Computed values

Compound & Symmetry & Case & Theory & Largest Ti–ligand distance in the first coordination shell [Å] & Mean lateral strain ε_lat [%] \\
\hline
Fe2O5Ti & Cmc2_1, No. 36 & uniaxially strained by -1.5% along [100] & PBE & 2.116 & 0.652 \\